Simulation summary

* HfO2, recoil event initiated on the oxygen sublattice, baddeleyite, monoclinic angle β = 99°, a < b < c, 3 Hf nearest neighbours, 192-atom box at 0 K, PKA kicked along [1 -0.98 0.34], 17° off the direction to a bonded neighbour, path passing 0.6 Å from the Hf atom 2.0 Å in front, single trajectory with a 42.8 eV PKA: r²SCAN molecular dynamics (remark: the pseudopotentials are a few % off in the closest collision) ΔE_pot at 2.48 fs (relative to the pristine crystal) 5.85 eV, ΔE_pot at 4 fs (relative to the pristine crystal) 21.09 eV, ΔE_pot at 5.71 fs (relative to the pristine crystal) 31.69 eV, ΔE_pot at 8.58 fs (relative to the pristine crystal) 7.75 eV, ΔE_pot at 12.23 fs (relative to the pristine crystal) 6.11 eV, ΔE_pot at 18.44 fs (relative to the pristine crystal) 11.49 eV
* AlSb (F-43m), recoiling Al atom, bonded to 4 Sb, 144-atom cell at 0 K, kicked along [0.27 -0.77 1], 48° from pointing at a bonded neighbour, on a line that passes 1.1 Å from the Al atom 4.2 Å ahead, one trajectory after a recoil of 9.95 eV: RPBE on r²SCAN geometries (remark: not checked against measurements) highest potential energy of any trajectory frame, referenced to the ideal crystal 7.20 eV
* InP (F-43m, #216), recoil event initiated on the phosphorus sublattice, E_recoil = 10.9 eV, single run, T = 0 K, N = 144 atoms, CN = 4 (In), PKA direction [0.75 0.4 1], 54° off the PKA→In bond vector, impact parameter b = 1.4 Å to P 3.9 Å ahead: r²SCAN molecular dynamics (remark: may be off, as a trajectory didn't conserve energy well) ΔE_pot at 4.05 fs (relative to the pristine crystal) 0.46 eV, ΔE_pot at 5.44 fs (relative to the pristine crystal) 0.77 eV, ΔE_pot at 8.3 fs (relative to the pristine crystal) 1.52 eV, ΔE_pot at 11.28 fs (relative to the pristine crystal) 2.29 eV, ΔE_pot at 17.62 fs (relative to the pristine crystal) 3.27 eV, ΔE_pot at 26.07 fs (relative to the pristine crystal) 4.05 eV
* Si2N2O, recoil event initiated on the silicon sublattice, sinoite, lattice a > b > c, PKA coordinated by 3 N + 1 O, 200 atoms, T = 0 K, launched ≈3° off [010], 31° off the direction to a bonded neighbour, its line missing the N atom 1.5 Å ahead by 0.9 Å, E_PKA = 51.4 eV, one trajectory: RPBE on r²SCAN geometries (remark: not checked against measurements) highest potential energy of any trajectory frame, referenced to the ideal crystal 36.46 eV
* AlF3, recoil event initiated on the fluorine sublattice, α-AlF3, 2 Al neighbours, 176-atom supercell at 0 K, PKA direction ≈3° from [11-20], 39° from the closest bond direction, impact parameter 0.2 Å with the F atom 4.8 Å ahead, single trajectory at E_PKA = 22.6 eV: r²SCAN molecular dynamics ΔE_pot at 30.58 fs (relative to the pristine crystal) 12.50 eV, ΔE_pot at 45.57 fs (relative to the pristine crystal) 15.52 eV, ΔE_pot at 69.64 fs (relative to the pristine crystal) 15.50 eV, ΔE_pot at 101.99 fs (relative to the pristine crystal) 13.18 eV, ΔE_pot at 153.45 fs (relative to the pristine crystal) 13.23 eV, ΔE_pot at 226.74 fs (relative to the pristine crystal) 11.50 eV
* Sb2Te3, recoil event initiated on the tellurium sublattice, Bi2Te3-type, 3 Sb nearest neighbours, 140 atoms, 0 K, lattice fixed at r2SCAN+rVV10, PKA launched about 3° off [000-1], 121° away from a bonded neighbour, passing 2.2 Å from the Sb atom lying 4.8 Å ahead, one run with an 10.9 eV PKA: r²SCAN molecular dynamics ΔE_pot at 7.97 fs (relative to the pristine crystal) 0.22 eV, ΔE_pot at 10.77 fs (relative to the pristine crystal) 0.37 eV, ΔE_pot at 16.43 fs (relative to the pristine crystal) 0.76 eV, ΔE_pot at 25.15 fs (relative to the pristine crystal) 1.44 eV, ΔE_pot at 37.32 fs (relative to the pristine crystal) 2.54 eV, ΔE_pot at 54.02 fs (relative to the pristine crystal) 4.46 eV
* GaN (P6_3mc, #186), recoil event initiated on the gallium sublattice, wurtzite, PKA coordinated by 4 N, 192-atom box at 0 K, initial velocity along [0.78 0.11 -0.89 -1], 52° from the closest bond, line of flight 1.1 Å from the Ga atom 4.4 Å in front, single 29.7 eV event: r2SCAN meta-GGA (remark: not checked against measurements) highest potential energy of any trajectory frame, referenced to the ideal crystal 23.37 eV
* BN (F-43m, #216), recoil event initiated on the boron sublattice, E_recoil = 74 eV, single run, T = 0 K, N = 184 atoms, CN = 4 (N), PKA direction [0.34 0.92 -1], 49° off the PKA→N bond vector, impact parameter b = 0.6 Å to B 2.5 Å ahead: r²SCAN molecular dynamics ΔE_pot at 2.17 fs (relative to the pristine crystal) 6.65 eV, ΔE_pot at 3.13 fs (relative to the pristine crystal) 10.50 eV, ΔE_pot at 4.45 fs (relative to the pristine crystal) 17.32 eV, ΔE_pot at 6.97 fs (relative to the pristine crystal) 25.45 eV, ΔE_pot at 10 fs (relative to the pristine crystal) 27.84 eV, ΔE_pot at 15.13 fs (relative to the pristine crystal) 43.29 eV
* WS2, recoil event initiated on the sulfur sublattice, 2H, 3-fold W-coordinated PKA, 150 atoms, T = 0 K, r2SCAN+rVV10 lattice constants, PKA direction [-1 0.24 0.76 0.03] at 38° to a bond, impact parameter 0.9 Å on the S atom 3.0 Å ahead, one run, E_PKA = 20.6 eV: PBEsol on r²SCAN geometries (remark: not checked against measurements) highest potential energy of any trajectory frame, referenced to the ideal crystal 15.19 eV
* AlAs (F-43m, #216), recoil event initiated on the arsenic sublattice, 4-fold coordinated by Al, 144 atoms in the cell, 0 K, knock-on direction ≈3° from [111] and 68° from an outward bond vector, Al atom 4.2 Å ahead and 2.1 Å off that line, one run with recoil energy 14.3 eV: r²SCAN molecular dynamics ΔE_pot at 60.31 fs (relative to the pristine crystal) 9.74 eV, ΔE_pot at 91.44 fs (relative to the pristine crystal) 10.61 eV, ΔE_pot at 135.26 fs (relative to the pristine crystal) 11.59 eV, ΔE_pot at 203.44 fs (relative to the pristine crystal) 10.78 eV, ΔE_pot at 300.83 fs (relative to the pristine crystal) 11.10 eV, ΔE_pot at 451.79 fs (relative to the pristine crystal) 9.68 eV
* SiC (P63mc), recoiling C atom, 4H polytype, on one of the polytype's inequivalent sites, bonded to 4 Si, 192-atom cell at 0 K, kicked about 3° off the line of one of its bonds, away from that neighbour, 68° from pointing at a bonded neighbour, 112° from the c axis, on a line that passes 1.6 Å from the Si atom 3.2 Å ahead, one trajectory after a recoil of 22.6 eV: PBEsol on r²SCAN geometries (remark: not checked against measurements) highest potential energy of any trajectory frame, referenced to the ideal crystal 17.34 eV
* GaP (F-43m, #216), recoil event initiated on the gallium sublattice, E_recoil = 35.7 eV, single run, T = 0 K, N = 144 atoms, CN = 4 (P), PKA direction [1 1 0.17], 28° off the PKA→P bond vector, impact parameter b = 0.5 Å to Ga 3.8 Å ahead: PBEsol on r²SCAN geometries (remark: not checked against measurements) highest potential energy of any trajectory frame, referenced to the ideal crystal 23.78 eV